DFT results

SrY2Se4 in No. 62
functional: r2SCAN meta-GGA
mass density: 4.94 g/cm³
decomposition energy (negative if stable): -24 meV per atom
cohesive energy: 5.15 eV/atom
experiment: density = 5 g/cm³ (CaFe2O4 type, X-ray density)

Y3Ge5 in No. 43, aluminum dissolved at low concentration
functional: r2SCAN meta-GGA
enthalpy of solution of Al: 0.11 eV
enthalpy of solution of Al at saturation: 0.31 eV
relaxation volume of the Al solute: 2.0 Å^3

Pb4GeTe5 in No. 166, neutral tellurium vacancy
functional: r2SCAN+rVV10
change in net magnetic moment per vacancy: 0.00 μ_B

LiSn3Se4 in No. 139, (100) surface
functional: RPBE
surface energy γ: 0.0 J/m2

La2W3O12 in No. 60
functional: HSE06 hybrid DFT
total magnetic moment per atom: 0.0 Bohr magnetons per atom

K6Zn4O6(O2) in No. 2
functional: r2SCAN meta-GGA
V/N: 18 A^3/atom

DyCu5Ga7 in No. 44, (010) surface
functional: r2SCAN meta-GGA
surface energy γ: 1.0 J/m2

beta-ThSiO4
functional: DD-RSH-CAM
computed DD-RSH-CAM band gap: 8.71 eV